Calculated properties

At the r²SCAN level, a C dangling bond (backed by three Si) near the interface of SiO2 on the polar faces of 4H-SiC (0.8 Å into the 4H-SiC from interface 2, the C face, (000-1), of 4H-SiC against SiO2, total charge +1, reaction: C-H → bare C + H in a nearby bond) (remark: one path at one site in one model; the same calculation in HSE06 missed its lab check) shows a barrier height for the reverse reaction of 0.77 eV.